Calculated properties

formula, symmetry, system, functional, result, observed
tetragonal Al9Pd2Sr, #141, -, r2SCAN meta-GGA, root-mean-square Fermi speed ⟨v_F²⟩^(1/2) 4.60 10⁵ m/s; plasma frequency along the a axis 2.80 eV; intraband plasma frequency for b-axis polarisation 2.80 eV; c-axis plasma frequency 4.78 eV, -
hexagonal InScS2, #194, -, r2SCAN meta-GGA, ΔEf -1.51 eV/atom, -
orthorhombic TiZr2N, #71, O_{i} defect, r2SCAN meta-GGA, binding energy Eb of one inserted O atom 5.52 eV; effective volume of one added oxygen atom 0.1 Å^3; change in the cell's net magnetic moment due to a single oxygen interstitial 0.00 μ_B, -
tetragonal AlNi6Ge, #123, -, r2SCAN meta-GGA, shear modulus of elasticity 104 GPa; modulus of elasticity 268 GPa, -
cubic AuTi6Sb (2 1 1) surface, #200, -, r2SCAN meta-GGA, surface energy 1.86 J/m^2, -
cubic CdSe, #216, -, HSE06 hybrid DFT, calculated E_gap 1.52 eV, "band gap = 1.7 eV (zincblende, 300 K)"
hexagonal Bi2NiZr6, #189, -, r2SCAN meta-GGA, ΔEf -0.44 eV/atom, -
hexagonal CdTi2C, #194, temperature: 1600, "PET-MAD, by classical dynamics", mean αL (300–1600 K) from uMLIP molecular dynamics 12.0 ppm/°C, -